DFT results

With HSE12s, we obtain for AuNb8 in #139 (-1% biaxial strain in the (001) plane) a near-Fermi-level density of states (DOS, window half-width ≈ 0.2 eV) of 0.746 states/eV per atom, an elastic strain energy of 2.960 meV atom⁻¹ and an average in-plane stress (tensile positive) of -2.697 GPa. Calculations on TaCo in #221 with MS1 (remark: not the ground state) yield a near-Fermi-level density of states (DOS, window half-width ≈ 0.2 eV) of 0.359 states/eV per atom, an average band velocity magnitude at EF of 4.885 10⁵ m/s, a spin polarization P close to the Fermi level of 27.00 % and a maximum site-projected spin moment of 1.626 μ_B. With SG4, we obtain for NiGe2 in #12 a near-Fermi-level density of states (DOS, window half-width ≈ 0.2 eV) of 0.335 states/eV per atom. Calculations on Ti2Pt6B in Fm-3m (on the lattice of Ti2Co6B) with WC yield a near-Fermi-level density of states (DOS, window half-width ≈ 0.2 eV) of 1.029 states/eV per atom. Calculations on ordered PbTe0.5Se0.5 in #123 (on the lattice of Ba2TeSe) with r2SCAN yield a near-Fermi-level density of states (DOS, window half-width ≈ 0.2 eV) of 0.414 states/eV per atom and an average band velocity magnitude at EF of 3.091 10⁵ m/s. Calculations on Al4Ru5Ti in #123 (at 10 GPa) with HSE06 yield a near-Fermi-level density of states (DOS, window half-width ≈ 0.2 eV) of 0.416 states/eV per atom. With HSE06, we obtain for La3MgO in #221 a near-Fermi-level density of states (DOS, window half-width ≈ 0.2 eV) of 0.549 states/eV per atom. With LDA+SOC, we obtain for ordered TiP0.5Sb0.5 in #194 (-2% uniaxial strain along [11-20]) a near-Fermi-level density of states (DOS, window half-width ≈ 0.2 eV) of 0.347 states/eV per atom, an elastic strain energy of 3.489 meV atom⁻¹ and an applied uniaxial stress (σ > 0 for tension) of -3.137 GPa. With PBEsol, we obtain for tetragonal Mo2B in I4/mcm a near-Fermi-level density of states (DOS, window half-width ≈ 0.2 eV) of 0.696 states/eV per atom. Calculations on AlZn2Hf5 in #139 (on the lattice of Ti5Zn2Al) with BEEF-vdW yield a near-Fermi-level density of states (DOS, window half-width ≈ 0.2 eV) of 0.718 states/eV per atom. Calculations on InTe2 in #164 (+1% biaxial strain in the (10-10) plane) with EV93 yield a near-Fermi-level density of states (DOS, window half-width ≈ 0.2 eV) of 0.620 states/eV per atom and an average band velocity magnitude at EF of 6.705 10⁵ m/s. With SG4, we obtain for GaTi4C2S in #187 a near-Fermi-level density of states (DOS, window half-width ≈ 0.2 eV) of 0.286 states/eV per atom. With OFR2, we obtain for SnGeSi4C4 in Cm (at 12 GPa) a near-Fermi-level density of states (DOS, window half-width ≈ 0.2 eV) of 0.082 states/eV per atom. Calculations on Hg5S3SeTe in #160 (on the lattice of Pb5S3SeTe) with r2SCAN (remark: doubtful) yield a near-Fermi-level density of states (DOS, window half-width ≈ 0.2 eV) of 0.099 states/eV per atom. Calculations on Co5Pt2Fe2Mn in #123 with r2SCAN yield a near-Fermi-level density of states (DOS, window half-width ≈ 0.2 eV) of 0.497 states/eV per atom, a spin polarization P close to the Fermi level of -51.92 % and a maximum site-projected spin moment of 3.524 μ_B. With optB88-vdW, we obtain for Cu3FeSe2S2 in Cmm2 a near-Fermi-level density of states (DOS, window half-width ≈ 0.2 eV) of 0.397 states/eV per atom, a spin polarization P close to the Fermi level of 93.57 % and a maximum site-projected spin moment of 2.782 μ_B. Calculations on Al6CuAgNi2 in #156 with rSCAN yield a near-Fermi-level density of states (DOS, window half-width ≈ 0.2 eV) of 0.189 states/eV per atom. Calculations on GaB2As2Sb in #44 (+1% biaxial strain in the (100) plane, other dimensions held) with HSE06 yield a near-Fermi-level density of states (DOS, window half-width ≈ 0.2 eV) of 0.039 states/eV per atom. Calculations on VO2 in I41/amd with optB86b-vdW yield a near-Fermi-level density of states (DOS, window half-width ≈ 0.2 eV) of 0.590 states/eV per atom, a spin polarization P close to the Fermi level of 96.17 % and a maximum site-projected spin moment of 1.053 μ_B. Calculations on PtNiRuV in #47 with OFR2 yield a near-Fermi-level density of states (DOS, window half-width ≈ 0.2 eV) of 0.973 states/eV per atom and an average band velocity magnitude at EF of 2.694 10⁵ m/s. With PBEsol, we obtain for Fe2SrS6 in #162 a near-Fermi-level density of states (DOS, window half-width ≈ 0.2 eV) of 0.450 states/eV per atom. With LDA, we obtain for Al2PdPt3Y2 in #156 (-1.5% uniaxial strain along [0001]) a near-Fermi-level density of states (DOS, window half-width ≈ 0.2 eV) of 0.530 states/eV per atom. With WC, we obtain for FeTiGe in #194 a near-Fermi-level density of states (DOS, window half-width ≈ 0.2 eV) of 0.918 states/eV per atom. Calculations on MoZr3Se6 in #148 with r2SCAN yield a near-Fermi-level density of states (DOS, window half-width ≈ 0.2 eV) of 0.437 states/eV per atom, a spin polarization P close to the Fermi level of 5.16 % and a maximum site-projected spin moment of 1.647 μ_B.